First-principles data

Formula; Case; Functional; Remark; Calculated band gap (counting any defect levels) [eV]
aluminum-doped ZrO2 in the polar Pca2_1 phase, Al on 12.5% of cation sites with compensating V_O on 3.12% of O sites; on a (001) polar-phase template at +2% epitaxial strain, in its own energetically favored orientation, one Zr28Al4O62 quasirandom configuration; HSE06 on r2SCAN+rVV10 geometries; "not checked against measurements; the best-oriented polar phase is strongly distorted"; 5.37